{"compound": "Ni2Cr3O12", "space_group": "P21/c", "method": "r²SCAN", "maximum magnetic moment on an individual atom [Bohr magnetons]": 1.57, "spontaneous magnetization [T]": 0.00, "energy gain of the FM state over the most stable alternative spin configuration [meV per magnetic atom]": -3}
{"compound": "Sc2Hf10Ga4C7Br", "space_group": "R-3m, rhombohedral", "method": "r²SCAN", "net magnetic moment μ [μ_B/atom]": 0.00}